Calculated properties

formula & space group & system & functional & remark & result \\
\hline
chalcopyrite CuAlSe2 & I-42d & - & r2SCAN & - & electron effective mass 0.15 m_e \\
Sc$_2$Se$_3$ & - & 2D slab, bilayer, parallel stacking, Se over Sc & mTASK & - & ionization potential 6.9 eV \\
CoSi & C2/m, monoclinic & - & PBEsol & - & density of states within about 0.4 eV of the Fermi level 0.560 states/eV per atom \\
Ti$_2$Co$_3$Ir$_3$ & R$\bar{3}$m, rhombohedral & 2:2 superlattice & SOGGA & - & volume 13 Å³/atom \\
Cr3Si-type Mo$_3$Si & - & - & HSEsol & doubtful: the k-mesh, or the interpolation on it, may be too coarse & density of states within about 0.4 eV of the Fermi level 0.383 states/eV per atom \\
Zr2Ta2Pt4SiGe3 & P1 & 2 + 2 superlattice & BEEF-vdW & - & density of states within about 0.4 eV of the Fermi level 0.492 states/eV per atom \\
NbMoS$_4$ & R3m, rhombohedral & 2:2 superlattice & r2SCAN+D3(BJ) & - & computed band gap 0.0 eV \\
NbSeS & R3m, rhombohedral & 4:4 superlattice & rVV10 & - & bulk modulus 49 GPa \\